The reaction N(surface) + O2(g) → 2 O(surface) + 1/2 N2(g) on originally bare ZrN(100) in which 9.5 N per nm² were replaced by 2 O apiece (surface area of 0.84 nm² per cell) was studied in RPBE//r²SCAN+rVV10 (remark: not checked against measurements; a rebuilt layer, which a real surface needn't reach; the slab may be too thin), where its ΔEr averaged over coverage from 0 to this value equals -6.46 eV.
Within RPBE//r²SCAN+rVV10, the reaction OH(surface) + HCl(g) → Cl(surface) + H2O(g) on OH/H-terminated Ge(100)-(2×1), one OH and one H per dimer with the OH all on one side of the row, with 3.1 OH per nm² replaced by Cl (surface area of 1.28 nm² per cell) (remark: r2SCAN+rVV10 missed its lab check on metals) is found to have a ΔEr averaged over coverage from 0 to this value of -0.57 eV and an avg. reaction energy, initial coverage 2.3 nm⁻², final coverage as stated of -0.62 eV.